When the (010) surface of BaPd in Cmcm is calculated with DFT-r2SCAN, the E_vac − EF is 2.05 eV.
When the (021) surface of Cu3Al in Pmmn is calculated with r2SCAN+rVV10, the surface formation energy is 1.73 J m-2.
We ran DFT-r2SCAN on Al3TiMo6N12 in P312 (rich: N) and found that its E_surf for the lowest-energy termination of the most easily formed face in the N-rich limit is 1.77 J m-2 and its work function of the most stable termination of the lowest-energy surface in the N-rich limit is 2.92 eV.
When Cu2Al2O5 in Pna21 is calculated with r2SCAN+U, the V/N is 9.3 Å³/atom.